Simulation summary

formula & case & functional & remark & result \\
\hline
otherwise clean GaP(110) & reaction AsH2* + H* → AsH* + H2(g) (elimination from an adsorbed fragment; the group's H leaves with the other site's H) at two bonded surface atoms (Ga-AsH2 and P-H), 1.25 nm² cell & r2SCAN+rVV10 & - & ZPE correction to the forward activation energy -0.11 eV; zero-point correction to the reaction energy to the separated products -0.16 eV \\
Ru(acac)2(CO)$_2$* → Ru(acac)(CO)$_2$* + acac* step on Ru(10$\bar{1}$5) with 5.9 O per 100 Å² preadsorbed & 1.69 nm² cell, acac: acetylacetonate & RPBE//rev-vdW-DF2 & the layer rearranges into a higher form than its reference, and a lower one may exist; the search may have missed a lower arrangement of the layer; DFT didn't follow the whole path & energy of the activated complex relative to the reactant in the gas phase 2.70 eV \\
gaseous HfF4(py) & name: tetrafluoro(pyridine)hafnium & binary-encounter-Bethe (BEB) theory on G0W0 levels//ωB97X-D3(BJ) & not checked against measurements & Maxwell-averaged electron ionisation rate coefficient ⟨σv⟩ at T$_e$ = 2 eV 1.9e-16 m³/s; Maxwell-averaged electron ionisation rate coefficient ⟨σv⟩ at T$_e$ = 3 eV 2.1e-15 m³/s; Maxwell-averaged electron ionisation rate coefficient ⟨σv⟩ at T$_e$ = 5 eV 1.8e-14 m³/s; Maxwell-averaged electron ionisation rate coefficient ⟨σv⟩ at T$_e$ = 10 eV 1.1e-13 m³/s \\
monolayer α-In$_2$Se$_3$-type AlInSe$_3$ whose planes run Se, Al, Se, In, Se from the bottom & the polar form is the one with its fourfold metal below, in a form with sixfold metals and the middle anion off-centre, on the polar form's lattice & LDA & not checked against measurements & ΔE relative to the polar phase 33.56 meV per 5-atom cell \\